a-In-Ga-O (cation ratio In:Ga = 3:1), O atom (of those within 4 Å) whose 1s level changes most at an O vacancy (charge +2) by r2SCAN with half a core hole (remark: such values missed their lab check; a learned potential made the glass; some sites aren't minima in HSE06; some sites include a lasting rearrangement of the glass) => 1σ(ΔE$_{centroid}$) for O K-edge absorption over 35 sites 0.27 eV, average shift in the center of gravity of the O K-edge absorption relative to the same atom without the defect (7 sites with 2 In and 1 Ga nearest neighbors) -0.02 eV, average shift in the center of gravity of the O K-edge absorption relative to the same atom without the defect (6 sites with 2 In and 2 Ga nearest neighbors) -0.24 eV, O K-edge NEXAFS centroid shift from the defect-free reference at the same atom, averaged over 6 sites with 3 In nearest neighbors 0.00 eV, average shift in the center of gravity of the O K-edge absorption relative to the same atom without the defect (6 sites with 3 In and 1 Ga nearest neighbors) -0.28 eV, O K-edge NEXAFS centroid shift from the defect-free reference at the same atom, averaged over 8 sites with 4 In nearest neighbors -0.27 eV